* Ti₄AuZn (P4/mmm), tungsten-for-titanium substitution (W(Ti)) (next to 8 Ti and 4 Zn), 1 of 16 replaced: HISS density of states within about 0.4 eV of the Fermi level 0.459 states/eV per atom